Calculated properties

alpha-quartz SiO2 [P3221], Mg on Si's site next to a vacancy of O, net spin 0 μB at charge +2 and 1 μB at charge +1, in a metastable form at charge +1 / DFT (r2SCAN) (remark: it has rearranged away from the named sites; an unsure charge correction; one vibration describes it poorly; such barriers missed their lab check, and real ones can be far lower) / classical hole-capture energy barrier from the crossing of the configuration-coordinate curves, initial charge +1: 0.92 eV
the second transition state in the aqueous oxidation of the Si-H bond of Si(GeH3)3-H (a cluster model of SiGe) by H2O2 with F⁻, 3 further explicit waters, etchant at 1 mol/L, its parts already together, multistep oxidation; at this point: H-O forms, Si-H breaks, O-O breaks and H transfer / ωB97M-V/SMD//B3LYP-D4 / Wiberg bond order between the central Si and the leaving H: 0.59 / IAO charge on the central Si atom: 0.51 e / leaving-hydrogen IAO charge: -0.21 e
reaction Ni(CH2CHCH2)(Cp)* → Ni(CH2CCH2)(Cp)* + H* on Si-terminated NiSi2(111) precovered with 5.2 H per nm², lateral cell area: 1.15 nm² / harmonic transition-state theory on r²SCAN+rVV10//rev-vdW-DF2 (remark: the same calculation in rev-vdW-DF2 missed its lab check on clean surfaces' barriers; the saddle is mainly another motion than the bond's breaking; may be too fast, as any rise to the separated fragments isn't counted) / log10(k_f/s⁻¹) at 200 °C: -1.6 / log10(k_f/s⁻¹) at 300 °C: 1.0 / log10(k_f/s⁻¹) at 400 °C: 2.8 / log10 γ (reaction probability per gas-phase collision with the surface, no blocking by the layer, 300 °C): -2.5
fcc Rh(001)/Rh(001) interface with 6.9 × 10¹⁴ F atoms/cm² between the two sides, listed in order from bottom to top, close-packed rows aligned in plane / RPBE (remark: the same calculation in r2SCAN missed its lab check; an idealized interface) / smallest work of separation among the possible fracture planes: 1.67 J/m2